Calculated properties

| formula | system | functional | average lutetium–carbon bond length [Å] | smallest intermolecular C–H separation [Å] | closest intermolecular C···C contact [Å] | closest intermolecular H···H contact [Å] |
|---|---|---|---|---|---|---|
| solid Lu(C5Me5)2(allyl) | I-4 phase, molecular solid, 4 formula units in each primitive cell | rev-vdW-DF2 | 2.583 | 2.56 | 3.31 | 2.32 |